Task: estimate the r²SCAN+rVV10 result for the etch step (*O)SiF3 + HCl(g) + NH3(g) → *OH + NH3(g) + SiClF3(g) (HCl breaking the last Si-O back bond, with NH3 as the proton's relay; once the site has reacted with 1 HF) on α-quartz SiO2(0001) with a silanol number of 9.7 OH/nm² (all geminal) (1.44 nm² supercell) (remark: a proton is already shared or passed in the adsorbed state).
Answer: ZPE correction to the coadsorption energy of both molecules before reaction 0.28 eV

Task: estimate the r²SCAN+rVV10 result for the etch step *Ga + *AsH + HF(g) + H2O(g) → *Ga-F + *AsH-H + H2O(g) (HF splitting its H-F bond over Ga and AsH, with H2O as the proton's relay) on (110) surface of GaAs capped with one OH on each top-layer Ga and one H on each top-layer As (surface unit cell of 1.35 nm²) (remark: the surface is metastable, as it has a lower form).
Answer: ZPE correction to the coadsorption energy of the two reactant molecules before reaction 0.20 eV and zero-point energy correction to the reaction energy, from separated reactants to separated products 0.01 eV

Q: What does r²SCAN+rVV10 give for the etch step (*N)2(*NH)Si(OH) + H2O(g) + H2O(g) → (*N)2Si(OH)2···*NH2 + H2O(g) (H2O adding across the Si-N back bond (to *NH), with a second H2O as the proton's relay) on amorphous Si3N4 with 4.3 NH2 and 4.3 NH per nm² (at the Si that starts bonded to O at 1.64, N at 1.71, N at 1.79 and N at 1.86 Å, 1.16 nm² cell) (remark: one patch of a glass that a learned potential made; one site of one small amorphous model; the surface is metastable, as it has a lower form)?
A: The ZPE correction to the coadsorption energy of both molecules before reaction is 0.21 eV.

Q: What does r²SCAN+rVV10 give for the etch step (*Ge)(*GeH)2GeF + HF(g) + HF(g) → (*GeH)2GeF2 + *GeH + HF(g) (HF breaking the Ge-Ge back bond, with a second HF as the proton's relay) on Ge(110):H (1 H per top Ge) (1.36 nm² supercell)?
A: The ZPE correction to the coadsorption energy of both molecules before reaction is 0.14 eV and the zero-point energy correction to the reaction energy from separated reactants to separated products is 0.00 eV.